anatase-type TiO2 containing 1 interstitial H and 1 Ti-site Dy for every 16 formula units, most stable of the arrangements considered, mechanically free, symmetry Pm
functional: r²SCAN+rVV10
remark: not checked against measurements
mean bond length of Ti: 1.944 Å
effective coordination number of Ti: 5.8
mean bond length of Dy: 2.180 Å
effective coordination number of Dy: 5.9
mean bond length of H: 0.972 Å
effective coordination number of H: 1